Calculated properties

| formula | symmetry | system | theory | result |
|---|---|---|---|---|
| CuZn | Pm-3m | fully relaxed (110)[1-11] shear deformation | DFT-r2SCAN | interatomic distance of the Cu-Cu neighbours stretched most by the load at 0% strain in shear 2.919 angstrom; interatomic distance of the Cu-Cu neighbours stretched most by the load at 1.4% strain in shear 2.943 angstrom; interatomic distance of the Cu-Cu neighbours stretched most by the load at 3.5% strain in shear 2.987 angstrom; interatomic distance of the Cu-Cu neighbours stretched most by the load at 4.4% strain in shear 3.007 angstrom; interatomic distance of the Cu-Cu neighbours stretched most by the load at 5.2% strain in shear 3.027 angstrom; interatomic distance of the Cu-Cu neighbours stretched most by the load at 5.7% strain in shear 3.038 angstrom |
| substitutionally Si-doped Σ5 (210)[001] symmetric tilt GB in fcc Cu | - | uniaxial tensile strain along the GB normal at 0 K with fixed transverse dimensions, one silicon atom per 0.14 nm² of GB, bicrystal of 30 sites, 3.6 Å wide at its narrowest, 12 Å between GBs, strain measured from the undoped bicrystal's length | DFT-r2SCAN | length of the Cu–Cu bond that lengthens most under the load, at the highest stress 3.65 angstrom; largest pore radius at the highest stress, measured to nuclear positions 2.2 angstrom; largest in-plane relative displacement of adjacent atoms at the maximum stress 0.5 angstrom |